With r2SCAN meta-GGA, we obtain for Ge_Al (4-fold site) in Sr2Ag4ZnAl3 (P-4m2, no. 115) (1 in 12) a ΔE_sub of -0.19 eV.

With DFT-LDA, we obtain for a slab cut parallel to the (010) plane of VRh5 (about 11 Å thick, with Ir for the outermost Rh) a computed VBM–CBM gap of 0.00 eV.

With PET-MAD-S 1.6+D3(BJ) (machine-learned potential), we obtain for Cu4Al4TeSe3S4 (P1) a B0 of 75 GPa.

With r2SCAN+rVV10, we obtain for a neutral Cu vacancy in Ir4Cu3O12 (Im-3) (38-atom cell, from the pure elements) a ΔEf of 2.09 eV.

With SevenNet-l3i5 (machine-learned potential), we obtain for FeCo2Ni2 (R-3m) an elastic stiffness constant C44 of 73.69 GPa, a polycrystalline Poisson's ratio ν (Hill average) of 0.288, a longitudinal wave velocity of the polycrystalline aggregate of 5.550 km/s, a vt (polycrystal) of 3.030 km/s and a Debye temperature from elastic constants of 451.8 K.

Calculations on Ti4Cu2O (Fd-3m, no. 227) with HISS yield a highest spin moment of any atom of 0.563 Bohr magnetons.

With r2SCAN meta-GGA, we obtain for post-perovskite NaCoF3 (110) (8.5 Å film) an ionisation energy of 5.24 eV.

Calculations on In2AlP3 (Cmc2_1, no. 36) with HSE12 yield a computed minimum direct energy gap of 2.377 eV.

With r2SCAN meta-GGA, we obtain for Sn_Ag^0 (site 1 of 2) in Ag2CuSnS4 (I-4, no. 82) (32-atom cell) a DOS within ~0.4 eV of EF of 0.356 states/eV per atom.

With optB88-vdW, we obtain for an isolated sheet of Hf3S2SeTe3 (P31m, no. 157) (1 layer) (remark: doubtful) an ionisation energy of 4.91 eV.

With HISS, we obtain for Ca3TaN3 (001) (Cmcm, no. 63) (7.6 Å film) a computed VBM–CBM gap of 0.46 eV.

Calculations on LaCe2Fe3Ge9 (Fmm2, no. 42) with PET-OMat-S (machine-learned potential) yield a modulus of rigidity (Hill average) of 48.74 GPa, a Young's modulus E in the Hill approximation of 124.9 GPa, a maximum phonon frequency at Γ (simulation cell) of 323.2 cm-1, a polycrystalline Poisson's ratio ν (Hill average) of 0.282, a longitudinal wave velocity of the polycrystalline aggregate of 4.661 km/s and a vt (polycrystal) of 2.569 km/s.

Calculations on LaAu2GaSi (P4/nmm, no. 129) with r2SCAN+D3(BJ) yield an E_form of -0.76 eV per atom.

Calculations on Hf4Ru5Sn (110) (P4/mmm, no. 123) (9.1 Å film) with DFT-LDA (remark: doubtful: it includes the strain energy of another functional's geometry) yield a surface energy σ of 2.49 J/m2.

With DFT (PBEsol), we obtain for ScCoFeGe2 (100) (I-4m2, no. 119) (7.7 Å film) (remark: doubtful) a work function φ of 4.37 eV.

Calculations on the (110) surface of LaCu2F6 (C2/m) (3.7 Å film) with HISS (remark: doubtful: this k-mesh is coarse for a metal) yield an electron affinity (EA) of 4.42 eV.